First-principles data

When low quartz (SiO2) is calculated with GGA-PBE (remark: doubtful: it includes the strain energy of another functional's geometry), the energy relative to the C2221 structure is 8.47 meV/atom. We ran GGA-PBE on Y3TaO7 in Cmme (remark: doubtful: it includes the strain energy of another functional's geometry) and found that its energy relative to the C2221 structure is 248.5 meV/atom. We ran MACE-MPA-0+D3(BJ) (machine-learned potential) on ice VIII (H2O) in I4_1/amd, No. 141 and found that its energy relative to the C2221 structure is 22.52 meV/atom.